Simulation summary

Hf2TaNbC4 (P2/m, monoclinic) / SCAN / density of states within about 0.4 eV of the Fermi level: 0.276 states/eV per atom
WVSe4, sheet / DFT-PBE (remark: doubtful) / density of states within about 0.4 eV of the Fermi level: 0.496 states/eV per atom / spin polarisation near the Fermi level: -10.12 %
WMo3N4 (P-3m1, trigonal) / DFT-PBE (remark: doubtful: the average over energy may be far from the value at the Fermi level itself, and can even change the other way) / density of states within about 0.4 eV of the Fermi level: 0.415 states/eV per atom
HfTa2Mo2WC6 (Pm, monoclinic) / DFT-PBEsol / density of states within about 0.4 eV of the Fermi level: 0.390 states/eV per atom / energy of mixing from HfTa2Mo3C6 and HfTa2W3C6 in the Pm structure: -2.516 meV/atom